Calculated properties

La2O2Tl (I4/mmm)
functional: r2SCAN
volume: 23.7 Å³/atom

In2LiNi (Fm-3m)
functional: r2SCAN+rVV10
density: 7.75 g/cm³
energy above competing phases: 15 meV/atom
cohesive energy: 3.23 eV/atom
states at Fermi level: 0.24 per eV per atom

As4IrPd (P2_1/c)
functional: r2SCAN+rVV10
magnetic moment: 0.00 μB/atom

F2Ge3Se5 (I-4)
functional: HSE06+D3
formation energy: -0.82 eV/atom

NaMg2GaTe4 (Pnma)
functional: the study of doping limits (r2SCAN+rVV10, against HSE06's band edges)
n-type doping limit below the conduction-band bottom: 0.80 eV
p-type doping limit above the valence-band top: 0.82 eV
lower doping limit: 0.80 eV

ScRh5 (Cmmm)
functional: r2SCAN
volume: 14.5 Å³/atom

KNbO2 (P-6m2)
functional: an optimally tuned hybrid with spin-orbit coupling
calculated band gap: 1.80 eV

Ge2PbS14Y6 (P3)
functional: r2SCAN
bulk modulus: 67 GPa